| Crystal | Symmetry | Theory | C44 [GPa] | Largest normal-mode wavenumber at the simulation cell's Brillouin-zone center [1/cm] | Energy of mixing ΔE_mix (reference states: NaLiNb2O6 and NaLiTa2O6, both in space group R3) [meV/atom] | Polycrystalline Poisson's ratio ν (Hill average) | Polycrystalline longitudinal elastic wave velocity vl [km s⁻¹] | Aggregate shear-wave velocity VS [km s⁻¹] |
|---|---|---|---|---|---|---|---|---|
| NbTaLiNaO6 | R3 | SevenNet-0 (machine-learned potential) | 18.63 | 762.6 | 1.719 | 0.302 | 4.552 | 2.425 |